Simulation summary

Crystal  Space group  Case  Functional  Remark  Result
SrMo2O6  Pbcn  -  r2SCAN  -  mean atomic volume 13.0 Å³ per atom
LaTiBi(112)  P4/nmm  -  r2SCAN  -  work function φ 2.86 eV
Sr5Bi6NiO12Br6  Amm2  -  r²SCAN+rVV10  -  compression modulus 42 GPa
Hg3AsSe4Br  P63mc  (10-13) surface  r²SCAN+rVV10  may be polar  surface formation energy 0.41 J m⁻²
Sr2PdPt  Amm2  -  r²SCAN+rVV10  -  compression modulus 52 GPa
Sc5Ge2  P-1  -  r2SCAN  -  volumetric mass density 4.11 g/cm3; energy relative to the most stable decomposition products 48 meV per atom; cohesive energy per atom 4.64 eV/atom; total density of states (TDOS) at EF 0.65 per eV per atom
TiMn8Ir5  Cmmm  (010) surface  r2SCAN  -  surface formation energy 2.38 J m⁻²
LaAu3O6  Pmmn  -  r2SCAN  -  net magnetization 0.00 μB/atom